Ca2TeCl2 (P-3m1), Br_Te, 1 out of 6 by DFT-HSE06 (remark: doubtful: it includes the strain energy of another functional's geometry) → substitutional energy 1.32 eV
La5SiTe4 (I4/m), Ba_La (next to 2 Si and 4 Te), 1 out of 20 by PET-MAD-S 1.6 (machine-learned potential) → substitutional energy 0.19 eV
MgSnF6 (R-3), Sb_Sn, 1 out of 4 by DFT-PBEsol → substitutional energy 2.05 eV
KTaO3 (Pm-3m), Mg_K, 1 out of 8 by DFT-PBEsol (remark: doubtful: the cell's symmetry or starting geometry may have kept it from a lower structure) → substitutional energy 1.34 eV
HfSTe (P2_1/m), N_S, 1 out of 8 by rVV10 → substitutional energy 0.60 eV
HgZn5S5Se (P3m1), Te_S (site 5 of 5), 1 out of 20 by MACE-MPA-0 (machine-learned potential) → substitutional energy 0.98 eV
Mg13Ag2 (P-1), In_Ag, 1 out of 6 by DFT-r2SCAN → substitutional energy 0.16 eV
Y3C (Immm), Zr_Y (site 1 of 2), 1 out of 27 by optB88-vdW (remark: doubtful: it includes the strain energy of another functional's geometry) → substitutional energy -0.15 eV
Nb6Mo5Ge (C2/m), W substituting for Mo (site 3 of 3), 1 in 10 by DFT-r2SCAN → substitutional energy 0.26 eV
Zn3SSeTe (Imm2), I_Se, 1 out of 5 by DFT (LDA) (remark: doubtful: it includes the strain energy of another functional's geometry) → substitutional energy 1.56 eV
SrBiO3 (C2/c), Sn_Bi (site 2 of 2), 1 out of 8 by DFT-HSE06 (remark: doubtful: it includes the strain energy of another functional's geometry) → substitutional energy -1.26 eV
ZrTiMoCu (F-43m), Cr_Ti, 1 out of 8 by DFT-PBEsol (remark: doubtful) → substitutional energy 1.36 eV
Sr2TiPtO6 (I4/m), Bi_Pt, 1 out of 4 by DFT-HSE06 (remark: doubtful: it includes the strain energy of another functional's geometry) → substitutional energy 0.55 eV
thortveitite-type In2Si2O7, Pd_In, 1 out of 6 by DFT-HSE06 (remark: doubtful: it includes the strain energy of another functional's geometry) → substitutional energy 4.55 eV
La3InO6 (Cmc2_1), Pb_In, 1 out of 4 by DFT (LDA) (remark: doubtful: it includes the strain energy of another functional's geometry) → substitutional energy 1.95 eV
Ca2HfO4 (Pbam), Zr_Hf, 1 out of 4 by OFR2 (remark: doubtful: it includes the strain energy of another functional's geometry) → substitutional energy 0.40 eV